DFT results

Formula; Symmetry; Case; Method; Remark; Result
trigonal Al2As5In4N; P3m1; -1% (0001) biaxial strain; PET-OMat-S (machine-learned potential); -; "ΔE vs. the undeformed cell 1.847 meV atom⁻¹; direction-averaged in-plane stress σ_ip (positive for tension) -1.188 GPa"
triclinic O5SbSrV; P-1; -3% biaxial strain in (100), no Poisson relaxation; SevenNet-0 (machine-learned potential); -; "ΔE vs. the undeformed cell 6.215 meV atom⁻¹; direction-averaged in-plane stress σ_ip (positive for tension) -2.240 GPa"
rutile MgF2; P42/mnm; -3% biaxial strain in the (001) plane, other dimensions held; r2SCAN meta-GGA; -; "ΔE vs. the undeformed cell 18.00 meV atom⁻¹; direction-averaged in-plane stress σ_ip (positive for tension) -8.757 GPa"
orthorhombic Cd3Hg2S5; Imm2; +1.5% (001) biaxial strain; Stillinger-Weber (force field); -; "ΔE vs. the undeformed cell 3.667 meV atom⁻¹; direction-averaged in-plane stress σ_ip (positive for tension) 1.534 GPa"
cubic AuW3; Pm-3n; -0.8% uniaxial deformation along [111]; DFT (PBEsol); -; "ΔE vs. the undeformed cell 0.293 meV atom⁻¹; uniaxial tensile stress (negative in compression) -0.841 GPa"
CuAlSSe; I212121; +2% biaxial strain in the (010) plane; SevenNet-l3i5 (machine-learned potential); -; "ΔE vs. the undeformed cell 3.937 meV atom⁻¹; direction-averaged in-plane stress σ_ip (positive for tension) 1.536 GPa"
tetragonal FeNiPt6; P4/mmm; +4.5% biaxial strain in (001), no Poisson relaxation; MACE-MPA-0 (machine-learned potential); -; "ΔE vs. the undeformed cell 83.01 meV atom⁻¹; direction-averaged in-plane stress σ_ip (positive for tension) 17.60 GPa"
trigonal Bi2O6U; P-3m1; +3% (0001) biaxial strain; SevenNet-0+D3(BJ) (machine-learned potential); -; "ΔE vs. the undeformed cell 16.85 meV atom⁻¹; direction-averaged in-plane stress σ_ip (positive for tension) 6.214 GPa"
rhombohedral NaS2Sc; R-3m; -1.5% uniaxial deformation along [11-20]; optPBE-vdW; -; "ΔE vs. the undeformed cell 1.637 meV atom⁻¹; uniaxial tensile stress (negative in compression) -1.602 GPa"
triclinic GeMg2O6Si; P1; -0.75% uniaxial deformation along [001]; rigid-ion Morse (force field); doubtful: it relaxed to a cell whose proportions differ from the given one's by over 8%; "ΔE vs. the undeformed cell 0.276 meV atom⁻¹; uniaxial tensile stress (negative in compression) -1.100 GPa"
tetragonal Ag6GeO8S; I41/amd; -0.5% (001) biaxial strain; r2SCAN meta-GGA; -; "ΔE vs. the undeformed cell 0.242 meV atom⁻¹; direction-averaged in-plane stress σ_ip (positive for tension) -0.403 GPa"
orthorhombic AlFe14Sn; Cmmm; +1% (010) biaxial strain; CHGNet 0.3.0 (machine-learned potential); -; "ΔE vs. the undeformed cell 1.481 meV atom⁻¹; direction-averaged in-plane stress σ_ip (positive for tension) 1.919 GPa"
InNbO4; P2/c; +2% biaxial strain in the (001) plane, other dimensions held; HSE06 hybrid DFT; doubtful: two programs disagree under PBEsol; ΔE vs. the undeformed cell 10.72 meV atom⁻¹
tetragonal GeIn4Sc5; P4/mmm; -3% (110) biaxial strain; PET-OMat-S (machine-learned potential); -; "ΔE vs. the undeformed cell 15.28 meV atom⁻¹; direction-averaged in-plane stress σ_ip (positive for tension) -3.892 GPa"
SnGe4SiN8; Pm; +5.4% shear strain between [100] and [010]; DFT (PBEsol); -; "ΔE vs. the undeformed cell 5.673 meV atom⁻¹; shear stress 2.533 GPa"
triclinic CdHg2MgSe4; P-1; -2.4% (010) biaxial strain; PET-MAD-S 1.6 (machine-learned potential); -; "ΔE vs. the undeformed cell 3.931 meV atom⁻¹; direction-averaged in-plane stress σ_ip (positive for tension) -1.006 GPa"
NaCu2VS4; P-42m; -1.2% uniaxial strain along [110]; r2SCAN meta-GGA; -; "ΔE vs. the undeformed cell 0.602 meV atom⁻¹; uniaxial tensile stress (negative in compression) -0.588 GPa"
wurtzite indium(III) arsenide; -; +3% uniaxial deformation along [0001]; r2SCAN meta-GGA; -; "ΔE vs. the undeformed cell 7.741 meV atom⁻¹; uniaxial tensile stress (negative in compression) 2.909 GPa"
K2SiAsP; Ima2; -2.4% uniaxial strain along [001], other dimensions held; DFT (PBEsol); -; "ΔE vs. the undeformed cell 2.103 meV atom⁻¹; uniaxial tensile stress (negative in compression) -1.018 GPa"
tetragonal Cu2MoPt3; P4/mmm; -1% (001) biaxial strain; r²SCAN-L; -; "ΔE vs. the undeformed cell 2.504 meV atom⁻¹; direction-averaged in-plane stress σ_ip (positive for tension) -2.706 GPa"
monoclinic Co3FeTi12; C2/m; -3% (001) biaxial strain; PET-OMat-S (machine-learned potential); -; "ΔE vs. the undeformed cell 17.82 meV atom⁻¹; direction-averaged in-plane stress σ_ip (positive for tension) -6.516 GPa"
tetragonal CdPb4Te5; I4/mmm; +1% (001) biaxial strain; GFN1-xTB (tight binding); -; "ΔE vs. the undeformed cell 4.748 meV atom⁻¹; direction-averaged in-plane stress σ_ip (positive for tension) 2.385 GPa"
low-temperature monoclinic barium bismuthate; P21/c; +3% biaxial strain in (001), no Poisson relaxation; PET-OMAD-S (machine-learned potential); -; "ΔE vs. the undeformed cell 22.37 meV atom⁻¹; direction-averaged in-plane stress σ_ip (positive for tension) 6.749 GPa"
K2NiF4-type calcium orthogermanate; -; uniaxially strained by +1.5% along [110], zero transverse strain; rigid-ion Morse (force field); -; "ΔE vs. the undeformed cell 2.323 meV atom⁻¹; uniaxial tensile stress (negative in compression) 4.140 GPa"
tetragonal Hg2Mg2Te5Zn; I-4m2; +2% (001) biaxial strain; SevenNet-l3i5 (machine-learned potential); -; "ΔE vs. the undeformed cell 2.940 meV atom⁻¹; direction-averaged in-plane stress σ_ip (positive for tension) 0.678 GPa"
HfTi4S10; P-3m1; +3% biaxial strain in the (0001) plane; rev-vdW-DF2; -; "ΔE vs. the undeformed cell 16.90 meV atom⁻¹; direction-averaged in-plane stress σ_ip (positive for tension) 4.512 GPa"
triclinic Cl7IMo2O2; P1; +0.75% (100) biaxial strain; rev-vdW-DF2; -; "ΔE vs. the undeformed cell 0.174 meV atom⁻¹; direction-averaged in-plane stress σ_ip (positive for tension) 0.325 GPa"
Cd3ZnS2Te2; R3m; +1% biaxial strain in the (0001) plane; optB88-vdW; -; "ΔE vs. the undeformed cell 1.760 meV atom⁻¹; direction-averaged in-plane stress σ_ip (positive for tension) 0.804 GPa"
CoPt6In; P4/mmm; -0.5% biaxial strain in the (001) plane; DFT (PBEsol); not the ground state; "ΔE vs. the undeformed cell 0.566 meV atom⁻¹; direction-averaged in-plane stress σ_ip (positive for tension) -1.382 GPa"
PdNiIn2Bi; P3m1; +2.25% biaxial strain in the (10-10) plane, other dimensions held; r2SCAN meta-GGA; doubtful; ΔE vs. the undeformed cell 10.45 meV atom⁻¹
monoclinic C6H9N3S2; P21; +2.4% biaxial strain in (001), no Poisson relaxation; r²SCAN+D3(BJ)-ATM; -; "ΔE vs. the undeformed cell 0.539 meV atom⁻¹; direction-averaged in-plane stress σ_ip (positive for tension) 0.325 GPa"
MoGe2; P6222; +1.5% biaxial strain in the (0001) plane; PET-OMAD-S (machine-learned potential); -; "ΔE vs. the undeformed cell 5.940 meV atom⁻¹; direction-averaged in-plane stress σ_ip (positive for tension) 4.162 GPa"